{"formula": "α-cristobalite SiO2(101) with 4.9 single silanols per nm²", "case": "band of the rock of CH2 bonded to C and N (mixed with the torsion of OH bonded to Si; C-C stretch of CH2 bonded to two C; the 2nd highest in wavenumber of 4 such; one mode per cell) at the reacting site after the step O-H* + SiMe3(NC4H8) → O-SiMe2(NC4H8)* + CH4, 1.6 nm² cell", "xc": "r2SCAN+rVV10", "remark": "not checked against measurements; the product may have lower forms", "I_IR per cell (E ⊥ surface) [km/mol]": 0.1}
{"formula": "a-InGaZnO4 with 6.9 surface OH sites per nm²", "case": "band of the O-H stretch of OH bonded to two Zn (one mode per cell) at the reacting site before the step O-H* + TiCl4 → O-TiCl3* + HCl, 1.2 nm² surface cell", "xc": "rev-vdW-DF2", "remark": "not checked against measurements; one small patch, and a learned potential made the glass", "I_IR per cell (E ⊥ surface) [km/mol]": 20}
{"formula": "β-Si3N4(0001) surface terminated with 6.0 NH2 and 6.0 NH per nm²", "case": "band of the scissor of NH2 bonded to Si (one mode per cell) at the reacting site after the step N-Hf(NH2)(NMe2)2* + NH3 → N-Hf(NH2)2(NMe2)* + HNMe2 (earlier: Hf(NMe2)4 binds at N-H and loses NMe2 as HNMe2, then NH3 replaces the grafted group's NMe2 with NH2, releasing HNMe2), 1.5 nm² surface cell", "xc": "PBEsol", "remark": "not checked against measurements; another conformer than in r2SCAN+rVV10; the product may have lower forms; rough, from few k-points", "I_IR per cell (in-plane, x + y) [km/mol]": 0.6}
{"formula": "clean Si(001)-2×1", "case": "band of the Ge-Si stretch of SiH2 bonded to Cl and Ge (mixed with the motion of the slab's own bonds; one mode per cell) at the reacting site after the step SiH3Cl(g) → SiH2Cl* + H* (at the two atoms of one dimer (bare Si and bare Ge)), 2.4 nm² cell", "xc": "rev-vdW-DF2", "remark": "not checked against measurements; the product may have lower forms", "I_IR per cell (E ⊥ surface) [km/mol]": 0.1}
{"formula": "clean Mo(110) surface", "case": "band of the symmetric Mo-C stretch of CH2 bonded to C and three Mo (mixed with the skeletal bend at CH2 bonded to C and three Mo; skeletal bend at Mo bonded to C and 10 Mo; one mode per cell) at the reacting site after the step ZnEt2 → ZnEt* + Et*, 1.1 nm² surface cell", "xc": "r2SCAN+rVV10", "remark": "not checked against measurements; the product may have lower forms", "I_IR per cell (E ⊥ surface) [km/mol]": 0.0}
{"formula": "ruthenium(0001) carrying a quarter monolayer of oxygen in hcp hollows, (2×2)", "case": "band of the torsion of CH3 bonded to C (mixed with the motion of the slab's own bonds; one mode per cell) at the reacting site after the step ZnEt2 → ZnEt* + Et*, 1.0 nm² surface cell", "xc": "rev-vdW-DF2", "remark": "not checked against measurements; the product may have lower forms", "I_IR per cell (E ⊥ surface) [km/mol]": 0.6}
{"formula": "amorphous HfO2 with 6.7 OH per nm²", "case": "band of the bend of OH bonded to two Hf (the 2nd highest in wavenumber of 6 such; 2 modes per cell), 1.2 nm² cell", "xc": "PBEsol", "remark": "not checked against measurements; one small patch, and a learned potential made the glass; rough, from few k-points", "I_IR per cell (in-plane, x + y) [km/mol]": 330}